Calculated properties

MoSn2 (space group I4/mcm), neutral antisite Mo on the Sn sublattice (Mo_Sn), 24-atom cell, Mo-rich growth conditions by SevenNet-0 (machine-learned potential) → formation energy 0.73 eV